InGaZnO4 in the amorphous phase, O atom (neighbours Ga at 1.81 Å (which has 4 O), In at 2.06 Å (6 O), In at 2.10 Å (5 O)), defect-free, quenched sample 8, 1 eV broadening, energy scale calibrated to ZnO's measured peak; r2SCAN with a full core hole (remark: not checked against measurements; a learned potential made the glass); X-ray absorption cross-section σ at O K-edge peak 1 of 3: 0.80 Mb; absolute height of the 2nd of 3 peaks in the oxygen K-edge absorption spectrum: 0.86 Mb; peak absorption cross section σ_peak at the oxygen K edge (3rd peak out of 3): 0.77 Mb